Simulation summary

formula  case  functional  shortest adsorbate–surface Cl–Ni distance [Å]  shortest adsorbate–surface F–Ni distance [Å]
ClF3 adsorbed on bare Ni(111)  coverage 1.20 per nm², reacted: split into Cl (on Ni) and 3 × F (on Ni), 3 Cl-F bonds opened  r2SCAN+rVV10  2.27  1.97